Calculated properties

| formula | system | functional | remark | result |
|---|---|---|---|---|
| substitutional N at the O site in low-density amorphous InGaZnO4 (ρ = 5.24 g/cm³) | mean over sites, Fermi level at the conduction band minimum, against ½N2 and ½O2 | HSE | a learned potential made the glass; not checked against measurements, and a related check on crystals missed | energy required to form the defect in charge state +1 5.90 eV; energy required to form the defect in charge state -1 3.77 eV |
| H2 adsorbed on the (010) surface of ScSi with mixed Sc/Si termination (lattice parameters c < a < b) | - | optB88-vdW//rev-vdW-DF2 | the same calculation in rev-vdW-DF2 missed its lab check on binding energies | Gibbs free energy change on adsorption (harmonic) at 200 °C and 10 Pa 0.66 eV; Gibbs free energy change on adsorption (harmonic) at 300 °C and 10 Pa 0.84 eV; Gibbs free energy change on adsorption (harmonic) at 400 °C and 10 Pa 1.01 eV |